{"formula": "CsNp2O7", "sg": "Pm", "xc": "r2SCAN+U", "Cs-site Vzz [×10²¹ V/m²]": 5.12, "asymmetry parameter of the electric field gradient at Cs": 0.05, "Cs quadrupolar coupling magnitude [MHz]": 0.425, "highest nuclear quadrupole resonance frequency of cesium [MHz]": 0.091}
{"formula": "ErTeI", "sg": "Pmmn", "xc": "r2SCAN+rVV10", "Te-site Vzz [×10²¹ V/m²]": 4.41, "asymmetry parameter of the electric field gradient at Te": 0.02, "I-site Vzz [×10²¹ V/m²]": -15.8, "asymmetry parameter of the electric field gradient at I": 0.23, "I quadrupolar coupling magnitude [MHz]": 262, "highest nuclear quadrupole resonance frequency of iodine [MHz]": 77.9}